{"compound": "cassiterite (tin dioxide)", "system": "Ir at the Sn position (Ir_Sn), charge +1, spin 1, about D2h symmetry, nucleus: Sn with 6 O at 2.06 to 2.12 Å, 3.73 Å from the atom with the most spin, mean of 4 alike", "method": "r2SCAN on HSE06 geometries", "remark": "the isotropic part lacks core polarization", "¹¹⁹Sn isotropic hyperfine parameter [MHz]": 18.6, "A_dip(¹¹⁹Sn) (A∥ = A_iso + 2A_dip) [MHz]": 0.43}